{"compound": "self-trapped holes (a peroxide at charge +2) in amorphous InGaZnO4 of low density (5.53 g/cm³)", "system": "charge +2, as a peroxide ion, with O bonded to Zn at 1.91 Å, Zn at 2.09 Å, and O bonded to Ga at 1.92 Å, Zn at 2.01 Å", "method": "r2SCAN", "remark": "a learned potential made the glass; the holes would rather be in the valence band", "O–O bond length [Å]": 1.490, "largest harmonic vibrational wavenumber with only the defect atoms free to move [1/cm]": 859, "mean Bader charge on those oxygen atoms [e]": -0.69}